Simulation summary

r²SCAN+rVV10 run on clean ruthenium (0001) surface, reaction Ru(tmm)(CO)3 → Ru(tmm)(CO)2* + CO* (Ru(tmm)(CO)3 = tricarbonyl(trimethylenemethane)ruthenium) at a full inhibitor layer of 2,2,6,6-tetramethyl-3,5-heptanedione (enol) (bound by Hthd → C11H19O2* + ½ H2; 1.9 per nm²), less one molecule per cell,, 1.57 nm² surface unit cell (remark: the inhibitors move aside, over an unknown barrier) finished: reacting Ru-C distance at the transition state (shorter of two) = 1.89 Å, reacting Ru-C distance at the transition state (longer of two) = 2.39 Å, reacting Ru-Ru distance at the transition state = 2.69 Å